Calculated properties

Calculations on CuSn₂GaO₄ (space group C2/m) with SevenNet-l3i5 (machine-learned potential) (remark: without LO-TO splitting) yield a highest phonon wavenumber at q = 0 (without LO–TO splitting) of 624 1/cm.

Calculations on Zr₂MnCu (space group P4/mmm) with DFT (PBEsol) (remark: without LO-TO splitting) yield a highest phonon wavenumber at q = 0 (without LO–TO splitting) of 241 1/cm.

With MACE-MPA-0 (machine-learned potential), we obtain for Ti₄CrN₅ (space group I4/mmm) (remark: not the ground state; without LO-TO splitting) a highest phonon wavenumber at q = 0 (without LO–TO splitting) of 520 1/cm.

With SevenNet-0 (machine-learned potential), we obtain for Mn₂Fe₃Pd₃Ni₂ (space group P4mm) (remark: not the ground state; doubtful: it relaxed to a cell whose proportions differ from the given one's by over 8%; without LO-TO splitting) a highest phonon wavenumber at q = 0 (without LO–TO splitting) of 316 1/cm.

With PET-OMAD-S (machine-learned potential), we obtain for Au₃Ag₂In₄ (space group P3m1) (remark: without LO-TO splitting) a highest phonon wavenumber at q = 0 (without LO–TO splitting) of 151 1/cm.

Calculations on KNaPdSe2 (space group Cmc21) with PET-OMAD-S (machine-learned potential) (remark: without LO-TO splitting) yield a highest phonon wavenumber at q = 0 (without LO–TO splitting) of 238 1/cm.

With DFT (PBEsol), we obtain for LaCu2P2 (space group I4/mmm) (remark: without LO-TO splitting) a highest phonon wavenumber at q = 0 (without LO–TO splitting) of 287 1/cm.

With EAM (force field), we obtain for Zr₄PtAg (space group P4/mmm) (remark: without LO-TO splitting) a highest phonon wavenumber at q = 0 (without LO–TO splitting) of 187 1/cm.

Calculations on Ag2SnTiS4 (space group Pmn21) with PET-OMat-S (machine-learned potential) (remark: without LO-TO splitting) yield a highest phonon wavenumber at q = 0 (without LO–TO splitting) of 410 1/cm.

Calculations on Rh₂Cu₅ (space group C2/c) with PET-OMat-S (machine-learned potential) (remark: without LO-TO splitting) yield a highest phonon wavenumber at q = 0 (without LO–TO splitting) of 252 1/cm.

Calculations on CrAu8Ag2 (space group P-1) with DFT (PBEsol) (remark: not the ground state; without LO-TO splitting) yield a highest phonon wavenumber at q = 0 (without LO–TO splitting) of 187 1/cm.

With MACE-MPA-0 (machine-learned potential), we obtain for NbRhAs₂ (space group Pnma) (remark: without LO-TO splitting) a highest phonon wavenumber at q = 0 (without LO–TO splitting) of 205 1/cm.

Calculations on K₆O₂Se (space group P3̄1m) with DFT (PBEsol) (remark: without LO-TO splitting) yield a highest phonon wavenumber at q = 0 (without LO–TO splitting) of 295 1/cm.

With MACE-MPA-0 (machine-learned potential), we obtain for Ge₅S₂SeTe₂ (space group Cm) (remark: without LO-TO splitting) a highest phonon wavenumber at q = 0 (without LO–TO splitting) of 248 1/cm.

With DFT (PBEsol), we obtain for Ca₂LuSbO₆ (space group R3̄) (remark: without LO-TO splitting) a highest phonon wavenumber at q = 0 (without LO–TO splitting) of 722 1/cm.

Calculations on La₅CoAu₂ (space group Pbam) with DFT (PBEsol) (remark: without LO-TO splitting) yield a highest phonon wavenumber at q = 0 (without LO–TO splitting) of 146 1/cm.

With SevenNet-l3i5 (machine-learned potential), we obtain for Zr₂RhNi₆ (space group C2/m) (remark: without LO-TO splitting) a highest phonon wavenumber at q = 0 (without LO–TO splitting) of 351 1/cm.

Calculations on Y₅InTe₄ (space group I4/m) with DFT (PBEsol) (remark: without LO-TO splitting) yield a highest phonon wavenumber at q = 0 (without LO–TO splitting) of 177 1/cm.

Calculations on RuRhPt₂Al₄ (space group P4mm) with PET-MAD-S 1.6 (machine-learned potential) (remark: without LO-TO splitting) yield a highest phonon wavenumber at q = 0 (without LO–TO splitting) of 415 1/cm.

With SevenNet-0 (machine-learned potential), we obtain for Ba₂Pd₆GeAs (space group R3̄m) (remark: without LO-TO splitting) a highest phonon wavenumber at q = 0 (without LO–TO splitting) of 261 1/cm.

With MACE-MPA-0 (machine-learned potential), we obtain for Co₄PtNi (space group Pmm2) (remark: without LO-TO splitting) a highest phonon wavenumber at q = 0 (without LO–TO splitting) of 227 1/cm.

Calculations on TiIrPdCu (space group F4̄3m) with SevenNet-l3i5 (machine-learned potential) (remark: without LO-TO splitting) yield a highest phonon wavenumber at q = 0 (without LO–TO splitting) of 162 1/cm.

With DFT (PBEsol), we obtain for Mg₄PdBi (space group C2/c) (remark: without LO-TO splitting) a highest phonon wavenumber at q = 0 (without LO–TO splitting) of 291 1/cm.

Calculations on PbBi₂Po₄ (space group R3̄m) with rVV10 (remark: without LO-TO splitting) yield a highest phonon wavenumber at q = 0 (without LO–TO splitting) of 111 1/cm.